First-principles data

Formula & Space group & Theory & E_form [eV/atom] \\
\hline
Ti5Nb7Sn4 & P2 & DFT (PBE) & -0.2 \\
Sr3TiVO7 & I4mm & r2SCAN+U & -3.2 \\